Calculated properties

RPBE ΔSCF on r2SCAN+rVV10 geometries run on clean c-TaN(100) with a distorted structure, surface Ta atom (bonded to 5 N, and to Co of the adsorbate; 0.6 Å below the adsorbate-free surface's top heavy atom; one of 2 alike) beside intact adsorbed CoCp2, coverage 0.65 per nm² (remark: its lab check passed, but had no case like this; the thin slab distorts; the surface is metastable, as it has a lower form; partly dissociated, with a bond stretched by over 18%; the slab is probably too thin, so it may be 0.4 eV off) finished: ΔBE(Ta 4f7/2) vs. the substrate peak = -0.21 eV